First-principles data

Calculations on hydroxylated monoclinic ZrO2(001), with 7.5 bridging OH per nm², after replacing 1.9 OH per nm² by Cl (1.07 nm² cell) with rev-vdW-DF2//r2SCAN+rVV10 yield a shift of the vacuum level from the unmodified surface, relative to the potential deep in the slab of 0.62 eV.